DFT results

According to SevenNet-l3i5+D3(BJ) (machine-learned potential), neutral Al on the Y site in Y3CoAlS7 (P6_3, hexagonal) (24 atoms per supercell, pure elements as reference) has a formation energy E_f of 3.73 eV.
According to DFT-PBEsol, neutral Ta on the Mo site (next to 4 Mo and 4 Ta) in Ta5Mo3 (Pmm2, orthorhombic) (calculated in a cell of 32 atoms) has a near-Fermi-level density of states (DOS, window half-width ≈ 0.4 eV) of 0.913 states/eV per atom.
At the DFT-PBEsol level, a neutral S self-interstitial in Nb6InS8 (P3, trigonal) (30 atoms per supercell, pure elements as reference) shows a formation energy E_f of 0.73 eV.
At the rev-vdW-DF2 level, Nb substituting for Zr in ZrNi4P2 (P42/mnm) (1 in 4) (remark: doubtful: the average over energy may be far from the value at the Fermi level itself, and can even change the other way) shows a near-Fermi-level density of states (DOS, window half-width ≈ 0.4 eV) of 0.711 states/eV per atom.
At the HSE12s level, a neutral Hf vacancy in a sheet of HfZrNbS6 (calculated in a cell of 36 atoms) shows a near-Fermi-level density of states (DOS, window half-width ≈ 0.4 eV) of 0.002 states/eV per atom.
According to WC, the neutral Cu interstitial in BaNb2O6 (C2/m, monoclinic) (calculated in a cell of 27 atoms) (remark: doubtful) has a net spin magnetization integrated over the cell of 0.000 μ_B and a maximum spin magnetic moment on a single atom of 0.000 μ_B.
At the MS-B86bl level, In incorporated on the Al sublattice (3-fold site) in Ba3Al5 (P6_3/mmc, hexagonal) (on 1 of 20 sublattice sites) (remark: doubtful: it includes the strain energy of another functional's geometry) shows a ΔE_sub of -0.42 eV.
According to r²SCAN+SOC, a neutral Zr vacancy (8-fold site) in Zr5Sn3C (P6_3/mcm, hexagonal) (calculated in a cell of 36 atoms) (remark: doubtful: the average over energy may be far from the value at the Fermi level itself, and can even change the other way) has a near-Fermi-level density of states (DOS, window half-width ≈ 0.4 eV) of 0.522 states/eV per atom.
At the DFT (LDA) level, the (100) facet of Tl2ZnF4 (I4/mmm, tetragonal) (4.1 Å thick film) shows an E_surf of 0.35 J m-2.
At the DFT-PBEsol level, a neutral Na vacancy in NaH (Fm-3m, cubic) (calculated in a cell of 54 atoms) shows a net spin magnetization integrated over the cell of 1 μ_B and a maximum spin magnetic moment on a single atom of 0.019 μ_B.
According to DFT-HSE06, the (100) facet of Sc2HfGe2 (P4/mbm, tetragonal) (14.2 Å thick film) has a near-Fermi-level density of states (DOS, window half-width ≈ 0.2 eV) of 0.765 states/eV per atom.
According to r²SCAN+rVV10, Ta incorporated on the Hf sublattice in Hf4InSn (P4/mcc, tetragonal) (on 1 of 16 sublattice sites) has a near-Fermi-level density of states (DOS, window half-width ≈ 0.4 eV) of 0.584 states/eV per atom.
At the DFT-r2SCAN level, Nb2RhCo2 (P4/mbm, tetragonal) shows a V/N of 13.9 A^3/atom.
At the MS-PBEl level, a neutral Mg-on-Zr antisite in MgZrPdAg (F-43m) (32-atom cell) shows a near-Fermi-level density of states (DOS, window half-width ≈ 0.4 eV) of 0.601 states/eV per atom.
At the PBEsol+DMFT level, the (001) facet of Pd2Ni (I4/mmm, tetragonal) (16.3 Å thick film) shows a maximum long-time d-shell magnetic moment in the paramagnetic phase of 0.720 μ_B, a largest equal-time local magnetic moment of any d shell of 1.063 μ_B and a mass enhancement factor of 2.138.
According to DFT-HSE06, the (11-20) facet of Ba2PtSi (R3m, rhombohedral) (6.5 Å thick film) has a computed bandgap energy of 0.00 eV.